Task: estimate the r2SCAN result for dilute-limit Cu incorporation in zirconium tungsten carbide Zr3WC4 [P6_3/mmc, #194].
Answer: solution energy of Cu relative to its pure element 2.61 eV, Cu solution enthalpy at saturation 2.61 eV, Cu solute misfit volume ΔV 10.8 Å^3 and enthalpy of solution at saturation relative to that from the pure element 0.00 eV

Q: What does r2SCAN give for a dilute Cu solute in Ti3MoC4 [P63/mmc]?
A: The solution energy of Cu relative to its pure element is 3.41 eV, the Cu solution enthalpy at saturation is 3.41 eV, the Cu solute misfit volume ΔV is 9.2 Å^3 and the enthalpy of solution at saturation relative to that from the pure element is 0.00 eV.

Q: What does r2SCAN give for dilute-limit Cu incorporation in Ta4C3N [P6_3/mmc, #194]?
A: The solution energy of Cu relative to its pure element is 2.04 eV, the Cu solution enthalpy at saturation is 2.04 eV, the Cu solute misfit volume ΔV is -1.0 Å^3 and the enthalpy of solution at saturation relative to that from the pure element is 0.00 eV.

Q: What does r2SCAN give for a dilute Cu solute in C15 HfW2 [Fd-3m]?
A: The solution energy of Cu relative to its pure element is 1.26 eV, the Cu solution enthalpy at saturation is 1.53 eV, the Cu solute misfit volume ΔV is -4.4 Å^3 and the enthalpy of solution at saturation relative to that from the pure element is 0.27 eV.

Task: estimate the r2SCAN result for dilute-limit Cu incorporation in calcium tantalum nitride CaTa2N2 [R-3m, #166].
Answer: solution energy of Cu relative to its pure element 2.73 eV, Cu solution enthalpy at saturation 2.77 eV, Cu solute misfit volume ΔV -0.7 Å^3 and enthalpy of solution at saturation relative to that from the pure element 0.05 eV

Q: What does PBEsol give for dilute-limit Cu incorporation in hafnium tantalum carbide HfTa2C2 [R-3m, #166]?
A: The solution energy of Cu relative to its pure element is 3.05 eV, the Cu solution enthalpy at saturation is 3.05 eV, the Cu solute misfit volume ΔV is -2.7 Å^3 and the enthalpy of solution at saturation relative to that from the pure element is 0.00 eV.

Q: What does r2SCAN give for a dilute Cu solute in Hf3CoSi3 [C2/m]?
A: The solution energy of Cu relative to its pure element is -0.08 eV, the Cu solution enthalpy at saturation is 0.20 eV, the Cu solute misfit volume ΔV is 1.5 Å^3 and the enthalpy of solution at saturation relative to that from the pure element is 0.28 eV.

Q: What does r2SCAN give for dilute-limit Cu incorporation in titanium tantalum nitride TiTaN [P2_1/m, #11]?
A: The solution energy of Cu relative to its pure element is 2.27 eV, the Cu solution enthalpy at saturation is 2.44 eV, the Cu solute misfit volume ΔV is -0.1 Å^3 and the enthalpy of solution at saturation relative to that from the pure element is 0.17 eV.